| Formula | Functional | Remark | Adatom-surface atom exchange rate per path at 25 °C [s⁻¹] | Adatom-surface atom exchange rate per path at 100 °C [s⁻¹] | Adatom-surface atom exchange rate per path at 250 °C [s⁻¹] | Adatom-surface atom exchange rate per path at 400 °C [s⁻¹] |
|---|---|---|---|---|---|---|
| individual Ru adatom on Au(111) at +1.5% (tensile) in-plane biaxial strain | transition-state theory on RPBE with r²SCAN+rVV10's prefactor | not checked against measurements; the prefactor is assumed, and may be tenfold off | 1.1e+06 | 2.2e+07 | 6.2e+08 | 4e+09 |
| single Al adatom on the Al_0.75Cu_0.25 surface alloy on Al(111) (alloyed in the top layer only) | transition-state theory on RPBE with r²SCAN+rVV10's prefactor | not checked against measurements; the added element's arrangement is assumed; the prefactor is assumed, and may be tenfold off | 9.7e+06 | 1.5e+08 | 3.2e+09 | 1.8e+10 |